PET-OMat-S (machine-learned potential) predicts that Hf6MnAs2 in P-62m has a K_0 of 129 GPa.
PET-OMat-S (machine-learned potential) predicts that Fe3 O8 Sb1 Zn2 in R-3m, no. 166 has a frequency of the lowest Γ-point optical mode (negative values denote imaginary frequencies) of 128.5 1/cm.
r²SCANh predicts that H4 La2 Se1 in R-3m, no. 166 has a calculated direct band gap of 3.051 eV.
HSE06+D3(BJ) gives C2H6S2 in P212121, no. 19 (applied [100]–[010] shear of +3%) a calculated direct band gap of 5.449 eV, a directionally averaged hole effective mass (harmonic mean) of 3.634 m_e, an E_strain of 0.160 meV per atom and a shear stress τ of 0.101 GPa.
DFT (r2SCAN) gives C6 Fe1 Mn1 N6 Rb2 in Fm-3m, no. 225 (uniaxial ε_[111] = +1%, ε_⊥ = 0) a net magnetic moment μ of 0.06 μB/atom.
rVV10 gives C26H20N2O4Se4 in C2/c, no. 15 a calculated electronic band gap of 0.95 eV.
DFT (r2SCAN) predicts that C8 Cr1 Ta4 W1 Zr2 in P-1, no. 2 (+3% biaxial strain in (001), no Poisson relaxation) has a net magnetic moment μ of 0.14 μB/atom.
PBEsol+D3(BJ) gives Ba5Sb2OSe in P4/mmm an average electron effective mass of 0.16 m_e.
vdW-DF-cx gives Pd1 U1 Zn4 in F-43m, no. 216 a V/N of 16.4 Å3/atom.
DFT-LDA gives C1 Cd1 F1 O3 Rb1 in P-6m2, no. 187 an average electron effective mass of 0.39 m_e.
DFT (PBEsol) predicts that FeNiLi2 in P4mm has a V/N of 12.8 Å3/atom.
LC-ωPBE gives Li6Ba4TaNbN8 in C2 a lowest photon energy hν with α ≥ 10 μm⁻¹ of 8.835 eV, a reflectance (589 nm) of 10.77 %, an optical constant n at 589 nm of 1.977, an optical extinction coefficient at a wavelength of 589 nm of 0.000, an optical constant n at 193 nm of 2.218 and an optical extinction coefficient at a wavelength of 193 nm of 0.000.